Formula; Space group; Case; Theory; H height above the topmost atom of the film [Å]; d_min(H_ads–Mo) [Å]
Mo; Im-3m; free-standing 2.9 nm thick (110) film, 13 atomic layers, with 7.1 H atoms/nm² adsorbed in an ordered layer on the top face; DFT (r2SCAN); 1.06; 1.95